{"compound": "decomposition of SiCl2I* into SiClI* and Cl* over the Mo/Si-terminated (110) facet of MoSi2 in its tetragonal phase", "method": "RPBE//rev-vdW-DF2", "activation energy (E_a) relative to the adsorbed reactant state [eV]": 0.09}
{"compound": "CF3C(O)CO(ads) → CF3CO(ads) + CO(ads) on Rh(211)", "method": "RPBE//rev-vdW-DF2", "activation energy (E_a) relative to the adsorbed reactant state [eV]": 0.58}
{"compound": "CH2* → CH* + H* on Cu(111)", "method": "optB88-vdW//rev-vdW-DF2", "remark": "the same calculation in rev-vdW-DF2 missed its lab check", "activation energy (E_a) relative to the adsorbed reactant state [eV]": 1.00}
{"compound": "HCOO* → HCO* + O* on Ir(111)", "method": "r2SCAN+rVV10//rev-vdW-DF2", "remark": "the same calculation in rev-vdW-DF2 missed its lab check", "activation energy (E_a) relative to the adsorbed reactant state [eV]": 1.46}
{"compound": "the reaction SiHCl3* → SiHCl2* + Cl* on Si-terminated tetragonal WSi2(112)", "method": "rev-vdW-DF2", "remark": "this method missed its lab check", "activation energy (E_a) relative to the adsorbed reactant state [eV]": 0.53, "transition-state energy referenced to the vapor-phase reactant [eV]": 0.13}
{"compound": "the reaction Zn(C2H5)* → Zn* + C2H5* on Ni(111)", "method": "optB88-vdW//rev-vdW-DF2", "remark": "the same calculation in rev-vdW-DF2 missed its lab check", "activation energy (E_a) relative to the adsorbed reactant state [eV]": 0.75}
{"compound": "reaction Al(CH3CH(CH2)CH3)(EtCp)* → Al(EtCp)* + CH3CH(CH2)CH3* on Al/Ir-terminated IrAl(110)", "method": "optB88-vdW//rev-vdW-DF2", "remark": "the same calculation in rev-vdW-DF2 missed its lab check; a much lower path may exist", "activation energy (E_a) relative to the adsorbed reactant state [eV]": 1.46}
{"compound": "MoONCl2* → MoOCl2* + N* on the Mo/N-terminated β-Mo2N(001) surface", "method": "RPBE//rev-vdW-DF2", "activation energy (E_a) relative to the adsorbed reactant state [eV]": 1.77}